According to LDA+U, UCu3O4 (space group No. 139) (remark: doubtful) has a density of states N(E) averaged over approximately EF ± 0.2 eV of 0.077 states/eV per atom and a spin polarisation of the electronic states near the Fermi level of 8.98 %.